Simulation summary

Crystal  Space group  System  observed  Theory  Theoretical bandgap [eV]
Sn5ZnO6  P-3m1, #164  -  -  HSE03  0.00
HfZr2S3Se3  P3m1, #156  -3% axial strain in the [11-20] direction  -  DFT-HSE06  0.92
BaFCl  P4/nmm, #129  biaxially strained by -1.5% in the (100) plane  -  GW (G₀W₀@PBE)  7.88
MnHfO3  R3c, #161  (0001) in-plane biaxial strain of +1.5%, no out-of-plane cell relaxation  -  DFT-PBE  2.20
BaPb2Bi2  P-3m1, #164  -  -  DFT (LDA)  0.00
wurtzite GaAs  -  -  GaAs (phase not stated): band gap 1.4 eV (n+ layer, rounded value)  AM05  0.34
HfSiC2  R3m  -  -  GW (G₀W₀@PBE)  1.61
Fe2PI  P-6m2  -  -  DFT-PBE  0.00
W4SSe6Te  Cm  -0.75% biaxial strain in the (100) plane  -  DFT-r2SCAN  1.02
In2AlP3  P3m1  on the lattice of In2AlAs3  -  GW (G₀W₀@PBE)  1.05
spinel Mg2SiO4  -  +5.4% shear deformation between [001] and [110]  unstrained Mg2SiO4 (forsterite, Pnma): band gap 8.4 eV (single crystal)  DFT-PBE  4.54
ordered AlSe0.625S0.375  Pm, #6  biaxially strained by +2.4% in the (001) plane  -  PBE+D3(BJ)  1.04